First-principles data

the cadmium indium gallium selenide CdInGaSe4 (I-4) was studied in PBE (remark: doubtful), where its static permittivity equals 11.

A neutral Al antisite on the Ga site (Al_Ga) in ordered In0.25Ga0.25Al0.5N (Pm) (cell size N_atoms = 32) was studied in PBE, where its mean outward shift of the defect site's first shell of neighbours equals -0.055 Å and its largest shift of a host atom equals 0.061 Å.